First-principles data

Task: estimate the LDA result for Mg2HgS3 (space group Fdd2).
Answer: incompressibility 63 GPa